First-principles data

Crystal; Space group; Case; Theory; Remark; Result
gaseous Mo(CO)4(PF3); -; name: tetracarbonyl(trifluorophosphine)molybdenum; ωB97M-V//ωB97X-D3(BJ); not checked against measurements; "first vertical ionization energy 8.35 eV; EA_vert 1.73 eV; adiabatic electron affinity (AEA) 2.01 eV; vertical detachment energy of the anion 2.31 eV"
vacant O site near the interface of orthorhombic-phase Hf0.5Zr0.5O2(100) on amorphous SiO2; -; 0.7 Å into orthorhombic Hf0.5Zr0.5O2 from interface 1, site bonded to 1 Hf + 1 Zr; HSE06 hybrid DFT; "one site in one model; this method missed its lab check"; "E(+1/0) − EV, with EV of amorphous SiO2 5.45 eV; trap depth below the conduction band of amorphous SiO2, +1/0 transition 2.02 eV"
the reaction Ni(tmeda)Cl2* + BH2* → Ni(tmeda)Cl* + BH2Cl* on Ni(111); -; tmeda: tetramethylethylenediamine; harmonic transition-state theory on r2SCAN+rVV10//rev-vdW-DF2; "the same calculation in rev-vdW-DF2 missed its lab check on barriers; the path may rise further; the barrier may be far too high, as the path may not begin at the reactant's lowest pose; only an estimate, as no saddle converged"; "log10 of the forward reaction rate per site in s⁻¹ at unit coverages and 200 °C 9.1; log10 of the forward reaction rate per site in s⁻¹ at unit coverages and 300 °C 9.7; log10 of the forward reaction rate per site in s⁻¹ at unit coverages and 400 °C 10.0; log10 of the site-normalized backward rate constant in s⁻¹ at unit coverages, 300 °C 4.1"
electron-attachment-induced CO loss from gas-phase Ru(CO)3(NH3) giving Ru(CO)2(NH3)⁻; -; -; B2GP-PLYP-D3(BJ)//ωB97X-D3(BJ); not checked against measurements; thermodynamic energy threshold E_thr at 0 K 1.09 eV
copper; Fm-3m; Ru–Ru solute pair (both atoms on Cu lattice sites), separated by 2.42 Å, their lattice sites by 2.53 Å, 4 host atoms adjacent to both, 108-site supercell; RPBE on rescaled r2SCAN geometries; "the same calculation in r2SCAN missed its lab check on indium's pairs in Cu and Ag; the interaction reaches far, so further shells and periodic images may matter"; Eb (positive if bound) 0.298 eV
gas-phase reaction IrF5 + SiH4 → IrHF4 + SiH3F; -; -; CCSD(T)//PBE0-D3(BJ); "not checked against measurements; spin-orbit coupling is treated only roughly; a ground state's spin is unsure"; ΔrH(298 K) -291.2 kJ/mol
clean Si(001)-(2×1) surface with a nearby Sn atom in the nearest equivalent top site without a bond to the reaction site; -; reaction Si2H6(g) → Si2H5* + H* (dissociative adsorption) at the two atoms of one dimer (bare Si and bare Si), surface cell area 2.36 nm²; rev-vdW-DF2//r2SCAN+rVV10; r2SCAN+rVV10 missed its lab check on barriers; "surface reaction barrier from the adsorbed reactant, E_act 0.30 eV; ETS − E(separated reactants) -0.30 eV; Ea,rev 1.95 eV; effective energy barrier (largest climb from any state to any later state on the path) 0.30 eV"
substitutional O on the Se site in a freestanding puckered GeSe monolayer; -; -; rev-vdW-DF2; "an unsure charge correction; such values missed their lab check"; "(2+/0) thermodynamic transition level above the valence band edge -1.08 eV; (2+/0) thermodynamic transition level below the conduction band edge 2.27 eV; vacuum-referenced (+2/0) charge transition level -5.79 eV; (0/2-) thermodynamic transition level above the valence band edge 1.37 eV; (0/2-) thermodynamic transition level below the conduction band edge -0.18 eV; vacuum-referenced (0/-2) charge transition level -3.34 eV"
an O vacancy in amorphous In-Ga-Zn oxide (In:Ga:Zn = 1:1:4); -; 156-atom sample no. 1; DD-PBE0 + transition-state theory with r2SCAN prefactors; "a learned potential made the glass; not checked against measurements"; "log₁₀ D_eff (cm² s⁻¹) at 100 °C, accounting for trapping in charge state 0, with the Fermi level at the conduction-band minimum -32.5; log₁₀ D_eff (cm² s⁻¹) at 200 °C, accounting for trapping in charge state 0, with the Fermi level at the conduction-band minimum -25.7; log₁₀ D_eff (cm² s⁻¹) at 300 °C, accounting for trapping in charge state 0, with the Fermi level at the conduction-band minimum -21.2; log₁₀ D_eff (cm² s⁻¹) at 400 °C, accounting for trapping in charge state 0, with the Fermi level at the conduction-band minimum -18.1"
wurtzite aluminum nitride; -; substitutional B impurity at the Al site paired with a missing N atom, charge +1, atom: B with 3 N at 1.53 Å, part of the defect; HSE06 ΔSCF on r2SCAN geometries; such values missed their lab check, which had only other elements; ΔEB(B 1s) relative to B_Al (q = 0) 0.60 eV
an isolated pair of neutral Na and Br atoms; -; lowest electronic state found; scalar-relativistic r2SCAN; -; "energy of the HOMO with the atoms 1.8 Å apart -5.64 eV; energy of the HOMO with the atoms 2 Å apart -5.90 eV"
bixbyite scandium(III) oxide; -; missing O atom, lowest-energy configuration for each charge state; r2SCAN meta-GGA; not checked against measurements; "lowest principal value of the force dipole tensor at defect charge q = 0 (positive when it dilates the crystal) -0.3 eV; intermediate eigenvalue of the elastic dipole tensor in charge state 0 (positive for lattice expansion) 0.0 eV; highest principal component of the elastic dipole tensor, P_max (charge state 0, positive for expansion of the host) 1.1 eV"